First-principles data

Crystal, Space group, Case, Theory, Remark, Result
stannite Cu2GeHgS4, I-42m, -, r²SCAN, -, specific heat cv at 298 K 0.345 J/g·K
AgBi2S5Y, Cmc2_1, -, r2SCAN+rVV10 and r2SCAN, -, elastic tensor component C11 95.6 GPa; elastic tensor component C12 17.6 GPa; elastic tensor component C13 23.4 GPa; elastic tensor component C22 29.4 GPa; elastic tensor component C23 22.4 GPa; elastic tensor component C33 45.4 GPa
InSe2Y, R-3m, mobile electrons, r2SCAN with spin–orbit coupling, "The undoped crystal's own electrons and holes change the coefficient by 10 μV/K or more up to 10¹⁸ per cm³ at 900 K, and the second set's often at heavier doping and lower temperature too. Those values hang on the gap, and on giving electrons and holes the same relaxation time. r2SCAN usually makes a gap too narrow. HSE06 gives these bands a gap of 1.15 eV", 300 K Seebeck coefficient when doped to 1e+18 carriers per cubic centimeter -635 μV K⁻¹; 300 K Seebeck coefficient when doped to 1e+19 carriers per cubic centimeter -437 μV K⁻¹; 300 K Seebeck coefficient when doped to 1e+20 carriers per cubic centimeter -243 μV K⁻¹; 300 K Seebeck coefficient when doped to 1e+21 carriers per cubic centimeter -81 μV K⁻¹
In2SiTe6, C2/c, mobile holes (h⁺), HSE06 with spin–orbit coupling, -, 900 K Seebeck coefficient when doped to 1e+18 carriers per cubic centimeter 602 μV K⁻¹; 900 K Seebeck coefficient when doped to 1e+19 carriers per cubic centimeter 527 μV K⁻¹; 900 K Seebeck coefficient when doped to 1e+20 carriers per cubic centimeter 329 μV K⁻¹; 900 K Seebeck coefficient when doped to 1e+21 carriers per cubic centimeter 130 μV K⁻¹